First-principles data

(001) orthorhombic Ga9Lu3Pd2 surface (Immm, No. 71) by r²SCAN -> specific surface energy 1.09 J/m^2